LDA gives the ordered Ge0.4Si0.6(001) surface [C2/m, #12] (16.0 Å thick hydrogen-passivated film) an electron affinity of 3.98 eV. PBE predicts that the gamma-cesium lead iodide(010) surface (film thickness 9.8 Å) has an electron affinity of 2.98 eV. HSE06 predicts that a sheet of SnZrBa2P2Cl2 (remark: doubtful) has an electron affinity of 2.87 eV. HSE06@PBE gives the GaAl2Li3O6(010) surface [C2/m, #12] (film thickness 4.3 Å) an electron affinity of 2.62 eV. RPBE+D3 predicts that the Al2GaPAs2(010) surface [Imm2, #44] (film thickness 12.0 Å) has an electron affinity of 4.04 eV. RPBE predicts that the ferroelectric lithium tantalate(11-20) surface [R3c, #161] (film thickness 10.3 Å) has an electron affinity of 3.25 eV. HSE06 gives the CaAl2Si2-type Cd2BaAs2(10-11) surface (film thickness 7.1 Å) an electron affinity of 2.65 eV. LDA gives the (11-20) surface of Al3P2As [P3m1] (5.9 Å film) an electron affinity of 5.29 eV. rev-vdW-DF2 gives a sheet of GeCrTe3 [R-3] (1 layer) an electron affinity of 4.83 eV. r2SCAN predicts that the Ag3CsS2(100) surface [C2/m, #12] (film thickness 14.6 Å) has an electron affinity of 3.31 eV. r2SCAN gives the ordered In0.8Ga0.2P(11-20) surface [R3m, #160] (film thickness 8.2 Å) an electron affinity of 3.84 eV. PBEsol gives a sheet of SnPtSe4 an electron affinity of 4.66 eV.